Compound & Symmetry & Case & Method & Result \\
\hline
WMo2Si6 & C222 & -1% [100] uniaxial strain & DFT (PBEsol) & maximum first-shell Si–neighbour separation r_max 2.662 Å; average lateral strain 0.196 % \\
La2ScFeO6 & R-3 & - & DFT (PBEsol) & mean atomic volume 11.8 Å3/atom \\
Sr2AgAuP2 & P-6m2 & - & PET-OMat-S (machine-learned potential) & mean atomic volume 23.7 Å3/atom \\
Al4Te2SeS & P3m1 & at 1 GPa & HSE06@PBE & calculated bandgap energy 1.41 eV \\